formula; case; method; remark; energy barrier measured from the isolated adsorbed reactants [eV]
elementary step cyclo[C(CHC)CH(O)CCHCHCH]* + O* -> cyclo[C(CHC)CCHCHCCH(O)]* + OH* on the Ru(10-15) surface; -; RPBE//rev-vdW-DF2; -; 1.80
the reaction CH3CNC* + O* → CH2CNC* + OH* on Rh(111); -; RPBE//rev-vdW-DF2; -; 1.30
Langmuir–Hinshelwood reaction O* + H2O* → 2 OH* on Co(0001); -; r2SCAN+rVV10//rev-vdW-DF2; "the same calculation in rev-vdW-DF2 missed its lab check; a lower minimum lies just before the saddle"; 0.11
the reaction Al(N(CH3)2)3* + TiCl4* → Al(N(CH3)2)3Cl* + TiCl3* on Al-terminated Al3Ti(110); -; r2SCAN+rVV10//rev-vdW-DF2; the same calculation in rev-vdW-DF2 missed its lab check; 1.40
reaction of adsorbed IrCl(CO)3 with adsorbed Al to form adsorbed Ir(CO)3 and adsorbed AlCl on Al/Ir-terminated IrAl(110); -; r2SCAN+rVV10//rev-vdW-DF2; "the same calculation in rev-vdW-DF2 missed its lab check; only an estimate, as no saddle converged"; 0.14
Mo(NH)I2* + H* → Mo(NH)I* + HI* on the Mo/N-terminated β-Mo2N(001) surface; -; RPBE//rev-vdW-DF2; "the program warned about an electronic state; only an estimate, as no saddle converged"; 2.30
the reaction Mo(CH2CHCH2)Cp(CO)2* + O* → Mo(CH2CHCH2)(CO)2* + cyclo[CH(O)CHCHCHCH]* on Mo(110); -; RPBE//rev-vdW-DF2; "the saddle is only one stage's, and another may be higher; DFT didn't follow the whole path"; 3.58
reaction Ir(MeCp)(cod)* + O* → Ir(cod)* + cyclo[C(CH3)(O)CHCHCHCH]* on Ir(211) precovered with 7.7 O per nm²; 1.82 nm² cell, cod: 1,5-cyclooctadiene; rev-vdW-DF2; "this method missed its lab check on clean surfaces' barriers; an adsorbed state may be short-lived; the path may rise further; the barrier may be too low, as DFT didn't follow the whole path; only an estimate, as no saddle converged"; 2.21
reaction of adsorbed Ta(C2H5)Cl4 with adsorbed H to form adsorbed TaCl4 and adsorbed C2H6 on the Al-terminated (110) facet of Al3Ta; -; RPBE//rev-vdW-DF2; a lower minimum lies just before the saddle; 0.36
reaction H2O* + Cl* → HCl* + OH* on Mo/Si-terminated tetragonal MoSi2(110); -; optB88-vdW//rev-vdW-DF2; the same calculation in rev-vdW-DF2 missed its lab check; 0.92
Cp(ads) + O(ads) → cyclo[CCHCHCHCH](ads) + OH(ads) on the Ni(111) surface; -; optB88-vdW//rev-vdW-DF2; the same calculation in rev-vdW-DF2 missed its lab check; 1.58
elementary step SiN(CH3)2* + H* → HN(CH3)2* + Si* on CoSi2(111) with Si termination; -; r2SCAN+rVV10//rev-vdW-DF2; the same calculation in rev-vdW-DF2 missed its lab check; 1.35